DFT results

- Al1 In1 O3 (Cc, No. 9), (010) surface, t<sub>film</sub> = 12.1 Å: PBEsol conduction band minimum below the vacuum level 4.46 eV
- CuPt-ordered InAlP<sub>2</sub>: CHGNet 0.3.0 (machine-learned potential) average volume per atom 23.1 Å^3/atom